Relaxed structures from a DFT study of Hf on Si's site near the interface of orthorhombic Hf0.5Zr0.5O2(100) on amorphous SiO2

They can include metastable forms and reference structures, such as a clean host or a free molecule. Learned potentials proposed many of the starting structures, and made any amorphous part.

A periodic cell (Hf26O174Si36Zr25), relaxed in r2SCAN:
261
Lattice="11.3069 0 0 0.0483 11.343 0 0 0 25.8547" pbc="T T T"
O 0.535 0.915 0.028
O 2.964 5.737 0.041
O 9.528 7.534 0.035
O 0.438 6.4 0.145
O 11.293 9.839 0.061
O 6.706 1.041 0.17
O 5.031 7.676 0.154
O 7.335 8.972 0.189
O 9.316 1.772 0.278
O 5.077 4.128 0.328
O 2.54 10.829 0.273
Hf 3.595 9.12 0.866
Zr 9.174 3.88 1.149
Hf 1.491 5.019 1.097
Zr 4.598 5.827 1.094
Zr 11.293 8.047 1.102
Zr 2.398 1.371 1.3
Zr 6.73 10.674 1.301
Hf 5.923 2.766 1.351
Hf 7.99 7.399 1.425
Hf 10.387 0.449 1.452
O 11.074 3.758 1.688
O 4.33 1.566 1.799
O 1.878 8.458 1.794
O 8.717 10.73 1.779
O 6.434 6.305 2.104
O 5.137 10.094 2.382
O 0.729 1.072 2.535
O 2.063 3.236 2.542
O 7.607 3.32 2.494
O 3.055 5.525 2.537
O 8.828 5.572 2.455
O 9.769 7.904 2.524
O 4.136 7.845 2.607
O 10.968 10.203 2.748
O 6.505 0.966 2.793
O 0.618 6.337 2.798
O 7.36 8.798 2.904
O 9.7 1.769 2.985
O 5.225 4.01 3.014
O 2.868 11.13 2.975
Zr 0.222 2.854 3.607
Zr 2.405 7.365 3.592
Zr 4.629 0.55 3.676
Zr 6.963 5.108 3.668
Zr 9.227 9.678 3.693
Hf 5.572 8.574 3.938
Hf 3.417 4.07 4.018
Hf 10.213 6.329 3.965
Hf 1.164 10.886 4.026
Hf 7.927 1.809 4.058
O 10.293 4.272 4.429
O 3.553 2.033 4.548
O 1.269 8.821 4.484
O 5.773 6.547 4.555
O 8.141 11.128 4.573
O 9.544 8.078 5.036
O 5.032 10.324 5.017
O 0.461 1.296 5.053
O 7.258 3.54 5.104
O 2.739 5.821 5.063
O 1.638 3.559 5.232
O 8.43 5.834 5.176
O 3.886 8.102 5.239
O 10.701 10.361 5.32
O 6.16 1.273 5.363
O 0.168 6.515 5.635
O 6.955 8.82 5.633
O 9.189 2.04 5.747
O 4.665 4.269 5.74
O 2.457 11.096 5.721
Zr 2.298 1.817 6.301
Zr 9.08 4.094 6.294
Zr 4.554 6.359 6.289
Zr 0.057 8.611 6.277
Zr 6.853 10.867 6.299
Hf 10.349 0.633 6.637
Hf 1.338 5.144 6.633
Hf 8.089 7.432 6.585
Hf 3.624 9.692 6.618
Hf 5.834 2.883 6.684
O 10.928 3.988 7.143
O 6.42 6.238 7.121
O 1.911 8.555 7.115
O 4.113 1.748 7.225
O 8.664 10.855 7.195
O 0.817 1.128 7.626
O 9.868 7.957 7.625
O 7.621 3.437 7.731
O 3.11 5.661 7.679
O 5.387 10.24 7.666
O 8.774 5.695 7.827
O 1.97 3.405 7.938
O 4.268 7.984 7.852
O 11.021 10.217 7.853
O 6.51 1.171 8
O 0.726 6.292 8.306
O 7.496 8.579 8.299
O 9.756 1.762 8.427
O 5.231 3.969 8.431
O 3.048 10.81 8.384
Zr 6.942 5.227 8.924
Zr 2.497 7.436 8.877
Zr 9.202 9.75 8.906
Zr 4.736 0.642 8.988
Zr 0.168 2.893 8.961
Hf 10.201 6.432 9.178
Hf 1.202 10.85 9.161
Hf 5.693 8.716 9.294
Hf 7.922 1.936 9.365
Hf 3.412 4.044 9.354
O 1.209 8.785 9.638
O 5.698 6.624 9.679
O 10.309 4.369 9.822
O 3.509 1.979 9.991
O 8.258 11.286 9.959
O 0.594 1.232 10.154
O 9.616 8.162 10.227
O 2.724 5.831 10.253
O 5.135 10.46 10.288
O 7.305 3.713 10.43
O 8.415 5.99 10.402
O 10.702 10.395 10.382
O 3.892 8.206 10.525
O 6.179 1.465 10.65
O 1.592 3.559 10.636
O 7.044 8.964 10.919
O 11.323 6.556 11.01
O 4.661 4.303 11.053
O 2.256 10.863 11.125
O 9.173 2.218 11.156
Zr 4.468 6.41 11.449
Zr 0.164 8.68 11.447
Zr 2.179 1.577 11.542
Zr 9.055 4.292 11.514
Hf 10.048 0.444 11.698
Zr 6.773 10.975 11.694
Hf 8.264 7.582 11.84
Hf 1.24 5.281 11.87
Hf 5.921 3.06 12.131
O 6.407 6.401 12.15
O 1.867 8.244 12.268
Hf 3.396 9.533 12.27
O 10.874 4.003 12.568
O 8.506 11.12 12.591
O 0.284 1.51 12.683
O 3.024 5.821 12.836
O 9.924 8.215 12.887
O 11.04 10.353 12.95
O 3.515 1.025 12.954
O 8.802 5.84 12.997
O 5.198 10.404 13.09
O 6.121 1.285 13.166
O 7.476 3.838 13.238
O 4.641 7.773 13.163
O 1.933 3.308 13.267
Si 0.321 2.907 13.48
O 7.312 8.33 13.517
O 4.573 3.459 13.596
Si 6.131 7.274 13.563
Si 4.819 0.514 13.793
O 0.821 5.885 13.79
Si 10.407 9.3 14.022
O 2.748 9.898 14.128
Si 7.839 5.185 14.157
Si 2.307 6.146 14.329
Si 3.196 3.537 14.395
O 6.518 6.065 14.617
O 0.381 8.728 14.807
O 11.212 2.744 14.983
O 9.303 9.636 15.148
O 2.914 4.911 15.187
O 2.612 7.471 15.168
Si 1.952 8.955 15.153
O 4.758 0.653 15.417
O 2.894 2.371 15.477
O 8.729 4.992 15.483
O 0.503 0.364 16.13
Si 11.209 1.844 16.331
Si 4.123 1.826 16.376
O 9.613 7.351 16.434
O 5.131 3.104 16.533
Si 9.36 8.949 16.631
O 9.639 1.671 16.678
Si 9.462 5.766 16.722
O 1.912 9.562 16.666
O 10.847 5.001 17.053
Si 0.703 10.484 17.211
O 7.546 3.042 17.433
O 7.953 9.183 17.423
O 10.608 9.658 17.406
O 0.657 2.699 17.481
Si 6.065 3.552 17.781
O 3.645 1.421 17.873
Si 8.804 2.202 17.953
O 6.109 5.147 18.107
O 8.657 5.561 18.089
Si 11.155 3.905 18.23
O 1.072 11.16 18.627
O 8.248 0.916 18.744
O 9.81 3.158 18.807
Si 7.249 8.932 18.877
Si 7.348 5.802 18.97
O 5.518 2.75 19.075
O 5.653 9.192 19.064
O 7.376 7.376 19.248
Si 4.185 1.873 19.356
O 0.682 4.593 19.392
O 3.26 8.572 19.911
O 7.994 9.906 19.936
Si 8.624 0.022 20.031
Si 0.499 10.903 20.115
O 4.577 0.544 20.157
O 10.247 11.211 20.151
O 3.226 2.68 20.396
O 7.421 5.011 20.369
Si 4.792 8.809 20.401
O 1.109 6.956 20.518
O 0.772 9.386 20.509
Si 1.113 5.359 20.749
Si 1.923 8.315 20.824
O 2.68 5.105 21.03
O 1.167 0.515 21.183
O 5.374 7.49 21.164
O 8.126 0.84 21.309
O 5.083 4.209 21.351
Si 3.537 3.852 21.51
O 4.999 9.912 21.587
Si 4.672 0.143 21.724
Si 6.602 4.569 21.687
O 0.202 4.823 21.965
O 7.313 3.235 22.254
O 2.501 8.569 22.313
Si 7.305 1.631 22.412
O 5.817 1.011 22.471
O 3.35 0.421 22.592
Si 1.748 0.562 22.673
Si 5.562 7.089 22.727
O 6.542 5.793 22.752
O 3.225 3.563 23.077
O 1.305 1.957 23.334
O 4.12 6.817 23.396
O 9.587 6.531 23.462
O 1.464 6.681 23.552
Si 2.727 7.644 23.64
O 6.252 8.276 23.633
O 1.214 10.767 23.686
O 8.092 1.362 23.805
Hf 11.318 5.494 23.808
Si 2.17 3.022 24.201
O 1.099 4.071 24.863
Si 8.921 6.349 24.894
O 2.753 8.537 24.978
Si 5.986 8.691 25.155
Si 7.925 1.854 25.302
O 9.676 4.914 25.329
Si 1.111 10.824 25.286
O 2.871 2.39 25.504
O 7.454 6.324 25.537
O 5.238 10.09 25.562
O 7.49 3.346 25.725

A periodic cell (Hf26O174Si36Zr25, charge +2), relaxed in r2SCAN:
261
Lattice="11.3069 0 0 0.0483 11.343 0 0 0 25.8547" pbc="T T T"
O 0.603 1.204 0.044
O 11.19 10.224 0.046
O 6.647 1.065 0.147
O 2.774 5.838 0.137
O 8.604 5.921 0.066
O 4.903 7.611 0.104
O 9.223 1.802 0.319
O 4.965 4.193 0.282
O 11.28 6.441 0.318
O 7.194 8.828 0.27
O 2.458 10.84 0.26
Hf 3.511 9.1 0.804
Zr 9.116 4.079 0.912
Zr 4.569 5.832 1.202
Zr 11.244 8.543 1.205
Zr 2.434 1.399 1.342
Hf 5.917 2.833 1.32
Hf 1.329 5.102 1.325
Zr 6.748 10.701 1.278
Hf 10.374 0.563 1.43
Hf 8.113 7.429 1.488
O 10.932 3.858 1.768
O 1.83 8.376 1.764
O 8.728 10.711 1.757
O 4.331 1.689 1.871
O 6.498 6.284 1.875
O 7.635 3.373 2.408
O 5.227 10.149 2.431
O 0.736 1.104 2.544
O 1.994 3.329 2.462
O 3.026 5.58 2.583
O 8.794 5.66 2.639
O 4.114 7.923 2.594
O 9.847 7.929 2.55
O 6.519 1.036 2.74
O 11.011 10.187 2.666
O 5.205 4.145 2.924
O 2.888 11.163 2.922
O 0.653 6.249 2.959
O 7.423 8.724 2.985
O 9.715 1.698 3.066
Zr 0.166 2.889 3.635
Zr 4.671 0.595 3.687
Zr 6.995 5.156 3.659
Zr 2.424 7.399 3.675
Zr 9.226 9.733 3.735
Hf 7.922 1.862 4.032
Hf 3.414 4.098 4.041
Hf 10.211 6.346 4.046
Hf 5.586 8.634 3.961
Hf 1.185 10.946 4.036
O 3.525 2.071 4.509
O 10.284 4.287 4.503
O 5.774 6.585 4.47
O 1.262 8.871 4.459
O 8.081 11.145 4.541
O 5.013 10.371 5.043
O 0.459 1.342 5.064
O 7.249 3.593 5.053
O 2.747 5.854 5.086
O 9.532 8.13 5.054
O 1.637 3.601 5.219
O 8.435 5.864 5.25
O 3.892 8.131 5.236
O 6.143 1.321 5.326
O 10.693 10.42 5.269
O 4.671 4.3 5.701
O 0.174 6.576 5.694
O 6.921 8.85 5.667
O 2.452 11.131 5.695
O 9.145 2.058 5.755
Zr 2.287 1.859 6.313
Zr 9.071 4.12 6.334
Zr 4.561 6.393 6.298
Zr 0.046 8.666 6.294
Zr 6.839 10.917 6.315
Hf 10.335 0.68 6.646
Hf 8.082 7.469 6.614
Hf 3.622 9.732 6.638
Hf 5.828 2.916 6.683
Hf 1.334 5.178 6.661
O 6.41 6.263 7.108
O 1.904 8.593 7.107
O 4.115 1.775 7.202
O 10.925 4.024 7.161
O 8.664 10.865 7.171
O 0.816 1.163 7.62
O 9.876 7.987 7.637
O 7.602 3.467 7.724
O 3.121 5.698 7.674
O 5.389 10.273 7.683
O 4.263 8.021 7.847
O 11.018 10.255 7.833
O 1.972 3.437 7.932
O 8.757 5.728 7.863
O 6.512 1.199 7.971
O 0.735 6.308 8.333
O 7.494 8.604 8.322
O 9.75 1.795 8.418
O 5.22 3.996 8.411
O 3.044 10.852 8.368
Zr 6.932 5.255 8.943
Zr 2.494 7.464 8.888
Zr 9.2 9.775 8.911
Zr 4.743 0.675 8.994
Zr 0.17 2.928 8.977
Hf 10.2 6.457 9.199
Hf 1.2 10.879 9.16
Hf 5.685 8.747 9.308
Hf 7.92 1.962 9.369
Hf 3.412 4.072 9.364
O 1.2 8.813 9.635
O 5.688 6.656 9.673
O 10.311 4.397 9.837
O 8.243 11.306 9.942
O 3.511 2.007 9.983
O 0.596 1.26 10.141
O 9.609 8.193 10.237
O 2.721 5.86 10.252
O 5.112 10.492 10.302
O 7.303 3.738 10.42
O 8.413 6.014 10.421
O 10.699 10.425 10.373
O 3.883 8.237 10.522
O 6.174 1.489 10.627
O 1.597 3.582 10.635
O 7.028 8.987 10.934
O 4.667 4.336 11.039
O 11.324 6.592 11.023
O 9.164 2.236 11.15
O 2.249 10.888 11.107
Zr 2.185 1.593 11.542
Zr 9.045 4.316 11.53
Zr 4.458 6.44 11.454
Zr 0.153 8.715 11.454
Hf 10.047 0.468 11.698
Zr 6.77 11 11.697
Hf 1.231 5.301 11.871
Hf 8.26 7.603 11.853
Hf 5.913 3.083 12.126
O 6.397 6.435 12.149
O 1.88 8.282 12.257
Hf 3.415 9.58 12.265
O 0.294 1.523 12.65
O 10.873 4.021 12.562
O 8.506 11.134 12.582
O 3.019 5.837 12.833
O 3.517 1.006 12.948
O 9.92 8.235 12.892
O 11.032 10.367 12.95
O 8.788 5.863 13.012
O 6.121 1.305 13.145
O 5.215 10.416 13.106
O 7.459 3.865 13.225
O 4.628 7.808 13.154
O 1.927 3.312 13.274
Si 0.313 2.911 13.464
O 7.3 8.357 13.526
O 4.56 3.468 13.576
Si 6.113 7.302 13.566
Si 4.833 0.531 13.798
O 0.819 5.908 13.787
Si 10.401 9.316 14.033
O 2.733 9.904 14.12
Si 7.811 5.205 14.162
Si 2.308 6.154 14.332
Si 3.195 3.543 14.398
O 6.49 6.09 14.613
O 0.383 8.737 14.8
O 11.154 2.691 14.939
O 2.911 4.917 15.186
O 2.622 7.478 15.162
Si 1.951 8.954 15.16
O 9.298 9.65 15.156
O 4.79 0.677 15.417
O 2.925 2.38 15.483
O 8.68 4.993 15.493
O 0.501 0.304 16.095
Si 11.204 1.784 16.282
Si 4.161 1.851 16.382
O 9.599 7.348 16.396
O 5.174 3.125 16.552
Si 9.344 8.94 16.633
O 9.652 1.61 16.68
Si 9.467 5.764 16.699
O 1.918 9.54 16.677
O 10.859 4.982 16.945
Si 0.694 10.454 17.209
O 0.701 2.661 17.375
O 7.613 3.066 17.424
O 7.939 9.165 17.431
O 10.604 9.625 17.412
Si 6.13 3.55 17.795
O 3.684 1.435 17.876
Si 8.856 2.207 17.949
Si 11.229 3.891 18.104
O 8.732 5.581 18.111
O 6.18 5.133 18.172
O 1.057 11.142 18.624
O 8.268 0.953 18.764
O 9.905 3.165 18.757
Si 7.229 8.918 18.884
Si 7.428 5.8 19.007
O 5.608 2.705 19.078
O 5.623 9.128 19.085
O 0.875 4.6 19.165
Si 4.26 1.854 19.349
O 7.41 7.375 19.286
O 7.923 9.933 19.934
Si 8.606 0.02 20.027
O 3.244 8.498 19.987
O 4.618 0.504 20.133
Si 0.482 10.92 20.115
O 10.219 11.132 20.142
O 3.331 2.678 20.413
O 7.554 5.036 20.425
O 1.067 6.927 20.448
Si 4.781 8.758 20.43
Si 1.126 5.317 20.579
O 0.822 9.438 20.591
Si 1.878 8.265 20.847
O 1.073 0.649 21.14
O 2.635 5.067 21.097
O 5.127 4.38 21.196
O 5.379 7.454 21.207
O 8.14 0.838 21.318
Si 3.639 3.888 21.475
O 0.094 4.678 21.645
O 4.928 9.87 21.62
Si 4.66 0.114 21.701
Si 6.643 4.587 21.676
O 7.231 3.201 22.249
Si 7.281 1.601 22.405
O 2.357 8.393 22.387
O 3.309 0.459 22.508
O 5.808 0.944 22.481
Si 1.73 0.729 22.589
O 6.556 5.756 22.811
Si 5.555 7.031 22.758
O 3.518 3.577 23.086
O 1.44 2.188 23.257
O 4.106 6.753 23.43
Hf 0.129 4.978 23.562
O 1.501 6.344 23.612
O 10.079 6.436 23.696
Si 2.648 7.455 23.681
O 6.237 8.207 23.686
O 1.156 11.003 23.658
O 8.079 1.346 23.799
Si 2.506 2.994 24.219
O 1.491 4.095 24.987
O 10.188 4.143 24.986
O 2.6 8.418 24.996
Si 9.898 6.677 25.248
Si 5.886 8.651 25.175
Si 1.083 11.111 25.246
Si 7.876 1.873 25.273
O 3.132 2.146 25.408
O 7.409 3.382 25.626
O 5.161 10.057 25.568
O 9.586 8.163 25.812

A periodic cell (Hf26O174Si36Zr25), relaxed in r2SCAN:
261
Lattice="11.3069 0 0 0.0483 11.343 0 0 0 25.8547" pbc="T T T"
O 0.59 1.133 0.046
O 6.577 1.011 0.142
O 8.622 5.91 0.054
O 11.202 10.144 0.084
O 7.215 8.834 0.249
O 9.168 1.718 0.3
O 11.289 6.404 0.277
O 2.463 10.74 0.261
O 4.79 4.194 0.382
O 2.736 6.528 0.534
Hf 3.357 8.757 0.549
Zr 9.201 4.019 0.765
Hf 1.434 5.111 1.21
Zr 2.464 1.309 1.327
Hf 5.898 2.87 1.342
Zr 4.583 5.881 1.296
Zr 11.267 8.456 1.271
Zr 6.712 10.672 1.303
Hf 10.365 0.505 1.419
Hf 8.127 7.41 1.482
O 10.961 3.952 1.797
O 8.691 10.693 1.781
O 4.337 1.698 1.901
O 6.513 6.274 1.885
O 1.833 8.65 1.885
O 7.651 3.399 2.412
O 0.73 1.064 2.519
O 2.012 3.276 2.455
O 3.025 5.483 2.646
O 4.169 7.866 2.58
O 9.828 7.939 2.566
O 5.309 10.188 2.582
O 6.537 1.087 2.736
O 8.8 5.707 2.672
O 10.967 10.18 2.706
O 0.669 6.4 2.867
O 9.73 1.714 3.03
O 5.244 4.138 2.987
O 7.424 8.682 2.994
O 2.913 11.24 3.005
Zr 0.191 2.89 3.562
Zr 2.448 7.406 3.627
Zr 4.711 0.613 3.706
Zr 7.041 5.154 3.658
Zr 9.196 9.723 3.748
Hf 7.944 1.893 4.002
Hf 10.246 6.341 4.024
Hf 5.594 8.645 3.985
Hf 1.192 10.931 4.023
Hf 3.431 4.072 4.073
O 10.335 4.297 4.508
O 5.805 6.587 4.501
O 1.284 8.859 4.498
O 8.088 11.169 4.548
O 3.562 2.07 4.578
O 0.481 1.337 5.048
O 7.277 3.602 5.072
O 2.765 5.87 5.103
O 9.559 8.116 5.061
O 5.021 10.393 5.113
O 1.655 3.602 5.235
O 3.906 8.147 5.238
O 6.17 1.34 5.341
O 8.47 5.86 5.274
O 10.694 10.414 5.289
O 9.175 2.068 5.75
O 4.689 4.315 5.742
O 0.196 6.569 5.701
O 6.964 8.873 5.672
O 2.431 11.118 5.736
Zr 2.298 1.85 6.307
Zr 9.104 4.121 6.325
Zr 4.578 6.404 6.287
Zr 0.075 8.664 6.284
Zr 6.854 10.937 6.321
Hf 10.359 0.682 6.626
Hf 8.109 7.469 6.612
Hf 3.639 9.744 6.649
Hf 5.848 2.926 6.689
Hf 1.362 5.183 6.656
O 6.428 6.278 7.127
O 1.925 8.591 7.13
O 4.134 1.78 7.229
O 10.95 4.033 7.176
O 8.68 10.882 7.189
O 0.817 1.172 7.625
O 9.893 7.994 7.646
O 7.623 3.478 7.734
O 3.144 5.701 7.695
O 5.413 10.282 7.711
O 11.037 10.258 7.84
O 1.994 3.438 7.946
O 8.778 5.735 7.877
O 4.285 8.03 7.857
O 6.535 1.208 7.991
O 0.755 6.312 8.345
O 7.517 8.61 8.335
O 9.765 1.81 8.427
O 5.243 4.001 8.437
O 3.063 10.864 8.392
Zr 6.95 5.27 8.939
Zr 2.513 7.474 8.889
Zr 9.221 9.783 8.907
Zr 4.76 0.688 8.998
Zr 0.185 2.938 8.972
Hf 10.218 6.471 9.198
Hf 1.212 10.883 9.157
Hf 5.705 8.761 9.314
Hf 7.942 1.978 9.371
Hf 3.427 4.089 9.362
O 1.218 8.82 9.647
O 5.706 6.666 9.691
O 10.319 4.408 9.841
O 3.535 2.022 10.005
O 8.284 11.326 9.974
O 0.625 1.267 10.136
O 9.625 8.206 10.247
O 2.738 5.873 10.269
O 5.137 10.506 10.313
O 7.316 3.752 10.432
O 8.426 6.031 10.431
O 10.72 10.434 10.379
O 3.903 8.251 10.539
O 6.195 1.503 10.646
O 1.608 3.597 10.642
O 7.046 9.004 10.948
O 0.028 6.601 11.03
O 4.678 4.35 11.057
O 2.261 10.891 11.129
O 9.18 2.255 11.163
Zr 2.196 1.601 11.536
Zr 9.059 4.334 11.527
Zr 4.477 6.456 11.462
Zr 0.177 8.723 11.459
Hf 10.035 0.47 11.693
Zr 6.775 11.012 11.708
Hf 1.252 5.321 11.874
Hf 8.274 7.62 11.861
Hf 5.924 3.097 12.126
O 6.415 6.443 12.164
O 1.879 8.288 12.287
Hf 3.405 9.578 12.294
O 0.298 1.538 12.636
O 10.886 4.046 12.552
O 8.506 11.155 12.61
O 3.035 5.856 12.848
O 9.94 8.243 12.901
O 3.514 1.032 12.966
O 8.805 5.872 13.025
O 11.034 10.389 12.96
O 5.216 10.434 13.117
O 6.119 1.323 13.163
O 7.469 3.873 13.239
O 4.646 7.814 13.178
O 1.93 3.332 13.275
Si 0.317 2.927 13.441
O 7.322 8.36 13.542
O 4.569 3.486 13.589
Si 6.135 7.311 13.578
Si 4.828 0.547 13.806
O 0.829 5.918 13.796
Si 10.414 9.331 14.036
Si 7.827 5.213 14.168
O 2.763 9.928 14.162
Si 2.312 6.178 14.339
Si 3.197 3.569 14.394
O 6.508 6.095 14.628
O 0.389 8.765 14.823
O 11.122 2.708 14.907
O 2.918 4.939 15.194
O 2.616 7.497 15.189
Si 1.96 8.983 15.18
O 9.3 9.642 15.161
O 4.78 0.698 15.43
O 2.909 2.404 15.478
O 8.694 4.994 15.507
O 0.45 0.297 16.038
Si 11.161 1.779 16.229
Si 4.137 1.872 16.382
O 9.598 7.344 16.437
O 9.605 1.615 16.623
O 5.15 3.146 16.561
Si 9.343 8.94 16.637
Si 9.468 5.757 16.725
O 1.905 9.576 16.703
O 10.863 4.98 16.99
Si 0.664 10.489 17.196
O 0.666 2.631 17.331
O 7.577 3.04 17.436
O 7.937 9.179 17.433
O 10.591 9.638 17.421
Si 6.104 3.554 17.807
O 3.644 1.473 17.876
Si 8.829 2.173 17.922
Si 11.213 3.838 18.107
O 8.721 5.547 18.128
O 6.168 5.138 18.171
O 0.968 11.263 18.585
O 8.28 0.894 18.722
O 9.88 3.113 18.74
Si 7.218 8.918 18.877
Si 7.417 5.795 19.017
O 5.608 9.122 19.032
O 5.574 2.719 19.09
O 0.867 4.448 19.211
O 7.423 7.375 19.267
Si 4.215 1.879 19.357
O 3.237 8.371 19.834
Si 8.584 0.012 20.033
O 7.878 9.934 19.951
O 4.558 0.508 20.107
Si 0.457 10.921 20.084
O 10.188 11.089 20.195
O 0.993 6.847 20.265
O 0.83 9.394 20.345
O 3.303 2.696 20.433
O 7.519 5.023 20.431
Si 4.734 8.719 20.351
Si 1.068 5.259 20.588
Si 1.829 8.179 20.641
O 2.582 5.067 21.121
O 5.419 7.471 21.143
O 1.046 0.593 21.164
O 5.075 4.424 21.2
O 8.11 0.893 21.278
Si 3.599 3.9 21.516
O 4.77 9.838 21.541
Si 4.584 0.089 21.67
Si 6.593 4.598 21.687
O 0.041 4.67 21.677
O 2.229 8.281 22.183
O 7.128 3.188 22.256
O 5.782 0.859 22.434
Si 7.222 1.586 22.396
O 3.27 0.479 22.506
Si 1.687 0.746 22.625
Si 5.558 7.081 22.712
O 6.546 5.79 22.795
O 3.508 3.557 23.112
O 1.411 2.22 23.278
O 4.09 6.796 23.308
Si 2.583 7.404 23.488
Hf 0.123 4.888 23.626
O 1.56 6.206 23.603
O 6.233 8.274 23.628
O 10.142 6.424 23.689
O 1.123 11 23.67
O 8.004 1.319 23.789
Si 2.513 2.977 24.288
O 2.491 8.496 24.688
O 10.16 4.003 24.942
O 1.619 4.09 25.123
Si 9.904 6.685 25.22
Si 5.911 8.62 25.162
Si 7.805 1.818 25.282
Si 1.089 11.035 25.271
O 3.151 1.999 25.365
O 7.342 3.331 25.627
O 5.078 9.932 25.654
O 4.991 7.463 25.814
O 9.6 8.149 25.832
